According to r²SCAN, NaMo2O5 (001) in P-1, no. 2 has a work function of 3.1 eV.
At the r²SCAN level, the (221) surface of FeSi-type OsSi in P213 (remark: may be polar) shows a surface energy of 2.5 J/m².
At the PBEsol level, Y5GaS4 in Cmcm, no. 63 shows a formation energy of -1.9 eV per atom.
At the r²SCAN level, InBH4 in P42/nmc shows an electronic permittivity by r2SCAN of 3.98.
At the r²SCAN level, Hg4Hf5N4 in R-3m, no. 166 shows a bulk modulus of 119 GPa.
At the r²SCAN level, the (111) surface of Ga2O3 in Ia-3 shows a surface energy of 1.0 J/m².
At the r2SCAN+rVV10 level, a neutral Zn vacancy (V_Zn) in Li16Zn8Al16Se37S2 in P1, no. 1 (Zn-rich growth conditions) shows a formation energy of 0.2 eV.
According to HSE06+D3, Sr15In2Sn15O32 in Amm2 has a formation energy of -2.0 eV per atom.
According to r²SCAN, Nb2N3 in Pnma, no. 62 has a density of 7.57 g/cm³, an energy above competing phases of 13 meV/atom, a cohesive energy of 6.57 eV/atom and a states at Fermi level of 0.24 per eV per atom.
At the HSE06 level, LiPbF3 in Pnma, no. 62 shows a volume of 13 Å³ per atom.
According to r²SCAN, Bi2TeO6 (001) in P2_12_12_1, no. 19 has a surface energy of 0.6 J/m².
According to r²SCAN, GeNb2Mo2S8 in Cmce has a bulk modulus of 66 GPa.
At the r2SCAN+rVV10 level, Cs2RbBi2Ta3O12 in P2_1/m, no. 11 shows a density of 6.51 g/cm³, an energy above competing phases of 68 meV/atom and a cohesive energy of 5.78 eV/atom.
At the r²SCAN level, ScC8 in P6/mmm, no. 191 shows a volume of 9 Å³ per atom.
According to r2SCAN+U, LiNi16IrO18 in P312 has a magnetic moment of 0.1 μB per atom.
At the r²SCAN level, CuAg3Zn2 (11-2) in C2/m, no. 12 (slab: large) shows an adsorption energy of H by r2SCAN of -0.08 eV, an adsorption energy of CO by r2SCAN of -0.76 eV and an adsorption energy of H less that of CO by r2SCAN of 0.68 eV.